Mg3MnH7 (P6_3/mmc); HSE; theoretical electronic band gap: 3.46 eV
HgAsP (C2); HSE; theoretical electronic band gap: 0.00 eV